Simulation summary

When monoclinic FeGeSe (P21/c, monoclinic) is calculated with r2SCAN + SOC (remark: The undoped crystal's own electrons and holes change the coefficient by 10 μV/K or more up to 10²⁰ per cm³ at 600 K and up to 10²⁰ at 900 K, and the second set's often at heavier doping and lower temperature too. Those values, of which some even have their sign reversed, hang on the gap, and on giving electrons and holes the same relaxation time. r2SCAN usually makes a gap too narrow), the intrinsic electrical conductivity in the most conductive direction divided by the relaxation time at room temperature is 0.00053 ×10¹⁸ per Ω m s, the intrinsic electrical conductivity in the most conductive direction divided by the relaxation time at 600 K is 0.16 ×10¹⁸ per Ω m s, the intrinsic electrical conductivity in the most conductive direction divided by the relaxation time at 900 K is 1.2 ×10¹⁸ per Ω m s, the σ/τ (no doping, second principal direction, T = 300 K) is 0.00042 ×10¹⁸ per Ω m s, the σ/τ (no doping, second principal direction, T = 600 K) is 0.15 ×10¹⁸ per Ω m s and the σ/τ (no doping, second principal direction, T = 900 K) is 1.1 ×10¹⁸ per Ω m s.